detailed balance with unit sticking on RPBE//rev-vdW-DF2 run on ZrF3 adsorbate on the Si-terminated (021) surface of ZrSi2 (axis setting c < a < b) (remark: the same calculation in rev-vdW-DF2 missed its lab check on binding energies) finished: log10 of the desorption rate constant in s⁻¹ at 200 °C = -2.9, log10 of the desorption rate constant in s⁻¹ at 300 °C = 0.7, log10 of the desorption rate constant in s⁻¹ at 400 °C = 3.2
rev-vdW-DF2 run on splitting of adsorbed CH into adsorbed carbon and hydrogen atoms on the rhodium (211) surface already carrying 5.6 carbon atoms per square nanometer, lateral cell area: 1.07 nm² (remark: the layer has a lower arrangement that the search missed; the surface itself rearranges; counts from the reactant's rearranged layer) finished: length of the breaking C-H bond in the transition state = 1.59 Å, ν‡ (magnitude of the imaginary frequency, fixed slab) = 860 cm-1, q_Bader(ads) at the TS = -0.33 e, ZPE correction to Ea,fwd = -0.13 eV